| compound | symmetry | system | theory | remark | result |
|---|---|---|---|---|---|
| InSnSb | P3m1 | on the lattice of AuSnSb | LDA | - | DOS within ~0.2 eV of EF 0.400 states/eV per atom |
| BaAgSi3 | I4mm | - | PBEsol | without LO-TO splitting | highest-frequency Γ mode without LO–TO splitting 332 cm^-1 |
| HgCdSSe | P6₃mc | - | HSE06 | - | calculated energy band gap 0.74 eV |
| Mg₂SnZn₂O₅ | R3m | - | HSE06 | - | calculated energy band gap 0.00 eV |
| LaLuZrGa₂ | I-4m2 | under 8 GPa pressure | r2SCAN | without LO-TO splitting | highest-frequency Γ mode without LO–TO splitting 250 cm^-1 |
| digallium monoxide | P6₃mc | - | optB86b-vdW | - | DOS within ~0.2 eV of EF 0.130 states/eV per atom |
| GaIn₄As₃P₂ | R3m | under 3 GPa pressure | PBE0 | - | volume 25.1 Å³ per atom |
| yttrium selenide fluoride | P4/nmm | - | mBEEF | - | CBM effective mass 0.42 m_0 |